alpha-cristobalite SiO2 [P41212] by PET-OMAD-S (machine-learned potential) → lowest zone-center optical phonon frequency (negative if imaginary) 38.58 1/cm
ordered Ge0.375Si0.625 [Cmm2], +1.6% [010] uniaxial strain by AM05 → lowest zone-center optical phonon frequency (negative if imaginary) 88.46 1/cm
ordered Al0.2Sc0.8N [I4/m] by PET-OMat-S (machine-learned potential) → lowest zone-center optical phonon frequency (negative if imaginary) -30.92 1/cm
PtPdNi2 [C2/m] by SevenNet-l3i5 (machine-learned potential) → lowest zone-center optical phonon frequency (negative if imaginary) 96.12 1/cm
Mo3InTe3 [P63/m], -1% uniaxial strain along [11-20] by PBE → lowest zone-center optical phonon frequency (negative if imaginary) 29.84 1/cm
BiTeBr [Pnma] by CHGNet 0.3.0+D3(BJ) (machine-learned potential) → lowest zone-center optical phonon frequency (negative if imaginary) 16.91 1/cm
ordered Ge0.25Si0.75 [P2/m], -0.8% biaxial strain parallel to (100) by SevenNet-0 (machine-learned potential) → lowest zone-center optical phonon frequency (negative if imaginary) 102.6 1/cm
SrAuAs [P63/mmc] by RPBE → lowest zone-center optical phonon frequency (negative if imaginary) 45.20 1/cm
HgZnSe2 [R3m] by LDA → lowest zone-center optical phonon frequency (negative if imaginary) 30.65 1/cm
Sn3S2Se4 [R3] by PET-MAD-S 1.6+D3(BJ) (machine-learned potential) → lowest zone-center optical phonon frequency (negative if imaginary) 64.28 1/cm
Zr2Rh [I4/mcm], -1.5% biaxial strain in the (001) plane by PET-OMat-S (machine-learned potential) → lowest zone-center optical phonon frequency (negative if imaginary) 74.31 1/cm
ordered Sn0.25Si0.25Ge0.5 [Pmm2], under 1 GPa by PET-MAD-S 1.6 (machine-learned potential) → lowest zone-center optical phonon frequency (negative if imaginary) 74.45 1/cm
CsCl-type TiFe, +3.6% biaxial strain parallel to (001) by AM05 → lowest zone-center optical phonon frequency (negative if imaginary) 221.8 1/cm
In3GaSe3S [P3m1], under 1 GPa by rVV10 → lowest zone-center optical phonon frequency (negative if imaginary) 21.12 1/cm
ordered GaSb0.25As0.75 [P-43m], at the lattice parameters of In4SbAs3 by GFN1-xTB (tight binding) → lowest zone-center optical phonon frequency (negative if imaginary) 63.16 1/cm
Mg3As2 [Pn-3m], +0.8% biaxial strain parallel to (001) by LDA → lowest zone-center optical phonon frequency (negative if imaginary) -59.30 1/cm